DFT results

Calculations on BaCe2CuSe5 (space group I4/mcm) with r2SCAN+rVV10 yield an effective mass of electrons in the (001) plane of 12 m_e and a c-axis electron effective mass of 16 m_e.
Calculations on NaPuO4 (space group #14) with r²SCAN yield a net spin moment of 0.00 μB per atom.